Zn₂CaAs₂ (P3̄m1), Sb dopant on a Zn site (Sb_Zn), 1 out of 12 by PET-OMat-S+D3(BJ) (machine-learned potential) -> substitution energy E_sub 2.51 eV
MoWSe₂Te₂ (P3m1), Cr dopant on a W site (Cr_W), 1 out of 4 by vdW-DF-cx (remark: doubtful: it includes the strain energy of another functional's geometry) -> substitution energy E_sub 0.20 eV
Ge₂Si (Pmn2₁), Sn dopant on a Ge site (Sn_Ge) (next to 3 Ge and 1 Si), 1 out of 16 by LAK (remark: doubtful: it includes the strain energy of another functional's geometry) -> substitution energy E_sub 0.50 eV
ZnMg₃O₄ (Cmmm), Li dopant on a Zn site (Li_Zn), 1 out of 4 by PET-OMat-S (machine-learned potential) -> substitution energy E_sub -0.30 eV
SnSi₂CGe₂ (P3m1), P dopant on a Ge site (P_Ge) (3-fold site), 1 in every 8, with -2% equibiaxial strain parallel to (0001) in the ordered crystal's frame by MACE-MPA-0 (machine-learned potential) -> substitution energy E_sub -0.51 eV
CoAl (P6̄m2), Pt dopant on a Co site (Pt_Co), 1 out of 18 by PET-OMat-S (machine-learned potential) -> substitution energy E_sub -1.02 eV
SnSi₇ (P3m1), In dopant on a Si site (In_Si) (site 1 of 7), 1 out of 28 by vdW-DF-cx (remark: doubtful: it includes the strain energy of another functional's geometry) -> substitution energy E_sub 0.94 eV
InGaSeTe (P-6m2), Si substituting for Ga, under -0.5% of biaxial strain in the (0001) plane (on the ordered crystal's own axes), 1 in 8 by PBE+D3(BJ) -> substitution energy E_sub 1.52 eV
kesterite-type CZTS, In dopant on a Zn site (In_Zn), 1 out of 4 by GGA-PBEsol -> substitution energy E_sub 1.05 eV
ZrHfS₄ (P3̄m1), As dopant on a S site (As_S) (next to 3 Hf), +1.5% (0001) epitaxial strain, dopant fraction 1/16 by r2SCAN meta-GGA (remark: doubtful: it includes the strain energy of another functional's geometry) -> substitution energy E_sub 3.07 eV
zinc-blende HgSe (F-43m), Cl substituting for Se, 1 in 16 by GGA-PBEsol (remark: doubtful) -> substitution energy E_sub -0.25 eV
AlGa₄InSb₆ (P3m1), Si dopant on a Ga site (Si_Ga) (site 4 of 4), 1 out of 12 by PET-OMAD-S (machine-learned potential) -> substitution energy E_sub 0.78 eV
TiSiC₂ (Cm), P dopant on a C site (P_C) (site 3 of 10), 1 out of 20 by GGA-PBE -> substitution energy E_sub 1.30 eV
HfZrSi2O8 (I-4m2), B substituting for Si (site 2 of 2), 1 in 8 by MACE-MPA-0+D3(BJ) (machine-learned potential) -> substitution energy E_sub 3.21 eV
Zn₅Mg₃O₈ (Cm), Ag dopant on a Zn site (Ag_Zn) (site 4 of 4), 1 out of 10 by GGA-PBE -> substitution energy E_sub 3.86 eV
4H-silver (P6₃/mmc), substitutional Cd (Cd_Ag) (site 2 of 2), 1 out of 36 by GGA-PBE -> substitution energy E_sub -0.30 eV
TiHfSr₂O₆ (I4/m), Sn dopant on a Ti site (Sn_Ti), 1 out of 4 by GGA-PBEsol (remark: doubtful) -> substitution energy E_sub 4.56 eV
tungsten mononitride (WN) (P6₃/mmc), Ta dopant on a W site (Ta_W) (site 2 of 2), 1 out of 16 by GGA-PBEsol (remark: doubtful) -> substitution energy E_sub -1.73 eV
La₂Mg₁₇ (P6₃/mmc), Zn dopant on a Mg site (Zn_Mg) (12-fold site), 1 out of 34 by GGA-PBE -> substitution energy E_sub -0.15 eV
RbVF3 (Pm-3m), W substituting for V, 1 in 8 by r2SCAN meta-GGA (remark: doubtful: it includes the strain energy of another functional's geometry) -> substitution energy E_sub 7.27 eV
PdSeS (P2₁/c), N dopant on a S site (N_S), 1 out of 8 by r2SCAN meta-GGA (remark: doubtful: it includes the strain energy of another functional's geometry) -> substitution energy E_sub 2.40 eV
SnSSe (P1), Ga dopant on a Sn site (Ga_Sn) (next to 5 S and 1 Se), 1 out of 8 by r2SCAN+rVV10 (remark: doubtful: it includes the strain energy of another functional's geometry) -> substitution energy E_sub 0.94 eV
lithium aluminum disulfide (LiAlS₂) (P3m1), Sn dopant on an Al site (Sn_Al), 1 out of 9 by SevenNet-l3i5 (machine-learned potential) -> substitution energy E_sub 1.71 eV
LiRbO (P6₃/mmc), Hg dopant on a Li site (Hg_Li), 1 out of 8 by SCAN (remark: doubtful: it includes the strain energy of another functional's geometry) -> substitution energy E_sub 3.80 eV